Simulation summary

CaHf8Zr12Nb6N27 (space group Fm-3m) by PBEsol => bulk modulus 281 GPa
Ir2SnAs4Te (space group Pnnm) by r²SCAN => bulk modulus 121 GPa
VCrAlO7 (space group P-1, #2) by r²SCAN => formation energy -2.4 eV/atom
Sr3Tl4O5(001) (space group P2_1/m, #11) by r²SCAN => ionization energy 5.0 eV
VBi2O5 (space group I4mm, #107) by r²SCAN => volume 14 Å³/atom
Al4Pt2Ru2Co(001) (space group I4/mmm, #139) by r²SCAN => work function 5.0 eV
pyrite-type SiN2 by r²SCAN+rVV10 => formation energy -0.7 eV/atom
beta-lithium nitride by r²SCAN => bulk modulus 71 GPa
Be2Mg2Te3Se (space group C2, #5) by HSE06 => theoretical least direct gap 2.81 eV
HfW3Cl10 (space group C2/m) by HSE06 => theoretical band gap 4.0 eV
DyPdIn (space group P-62m), (11-21) surface by r²SCAN (remark: on the PdIn side of (11−21), nearest to In and Pd) => energy of CH4's fragments side by side in r2SCAN 0.34 eV
MoO2(TeO3) (space group P21/m) by r²SCAN+rVV10 => volume 14 Å³/atom
FeMn3Nb4(321) (space group Im-3m, #229) by r²SCAN => surface energy 2.6 J/m2
MnMgO2 (space group I4_1/amd, #141) by r²SCAN+U => density 4.54 g/cm³, energy above competing phases 23 meV/atom
ZnO2 (space group Pa-3) by PBEsol => volume 10 Å³/atom
ZrAgRbS3 (space group Cmcm, #63) by r²SCAN => volume 24 Å³/atom